Calculated properties

We ran r2SCAN on Cs2F6GaTl in Fm-3m and found that its mass per unit volume is 5.64 g/cm3, its formation energy with respect to competing phases is -20 meV atom⁻¹ and its atomisation energy per atom is 3.97 eV/atom.
When Ni3PaS4 in Pm-3n is calculated with r2SCAN, the mass per unit volume is 6.98 g/cm3, the formation energy with respect to competing phases is 44 meV atom⁻¹, the atomisation energy per atom is 4.98 eV/atom and the electronic DOS g(EF) is 0.58 per eV per atom.
When AgCo3CrSe5 in R3m is calculated with r2SCAN, the volume per atom is 21.2 Å3/atom.
Measurements on Bi2O3 (P21/c) find a formation enthalpy of -573.9 kJ/mol. We ran r2SCAN on bismuth oxide in Pnma and found that its ΔHf is -1.24 eV/atom.